Computed values

short-circuited TaN(111)/Al0.67Sc0.33N(0001)/TaN(111) capacitor with a wurtzite film and Ta-terminated electrodes, 8 cation planes thick, ordered alloy with zigzag chains of the rarer cation, rock-salt TaN strained to fit the film, abrupt single-domain model, polarized from bottom to top, with one N vacancy in the outermost layer at the bottom interface, one per 55 Å², neutral cell, planes counted from the interface that the polarization points away from by r2SCAN+rVV10 (remark: not checked against measurements; the electrode is strained by up to 5.4%; an electrode reconstructed) → average cation charge from Bader analysis in cation layer 7 2.22 e, average cation charge from Bader analysis in cation layer 8 1.69 e
polar Pca2_1 Hf0.5Zr0.5O2(001) slab between the (110) faces of two molybdenum electrodes shorted together, 8 cation planes thick, ordered alloy, bcc Mo strained to fit the film, abrupt single-domain model, polarization counted from cubic fluorite, with Sr in place of all the outermost cations and 1 O removed for each outermost cation at its top interface, polarized toward the top interface, planes counted from the interface that the polarization points away from by r2SCAN+rVV10 (remark: not checked against measurements; the film became distorted at an interface) → average cation charge from Bader analysis in cation layer 7 2.61 e, average cation charge from Bader analysis in cation layer 8 1.52 e
polar Pca2_1 HfO2(001) slab between the (110) faces of two molybdenum electrodes shorted together, 8 cation planes thick, bcc Mo strained to fit the film, abrupt single-domain model, polarization counted from cubic fluorite, with 1 O added for each outermost cation at its top interface, polarized away from the top interface, planes counted from the interface that the polarization points away from by r2SCAN+rVV10 (remark: not checked against measurements) → average cation charge from Bader analysis in cation layer 7 2.65 e, average cation charge from Bader analysis in cation layer 8 2.31 e